Task: estimate the r2SCAN meta-GGA result for tetragonal Cu2ZnTiS4 in I-42m.
Answer: ΔE(VB1–VB2) 0.00 eV

Q: What does r2SCAN meta-GGA give for K2Cd3F8 in C2/m?
A: The formation energy from the elements is -2.6 eV per atom.